Simulation summary

## SiOCN glass (H atomic fraction 11%, model stoichiometry Si40O40N18C10H14), reaction Si-N + CH3OH → Si-OCH3 + H-N of one molecule with one Si-N bond, lowest found in a search over such bonds
rev-vdW-DF2 on r2SCAN+rVV10 geometries results
remark: barely checked against measurements; the glass is a bond-switching model; probably about 0.2 eV too low, to judge by coupled cluster on molecules; the attacked bond doesn't fully break
ETS (vs. free gas + empty glass): 0.05 eV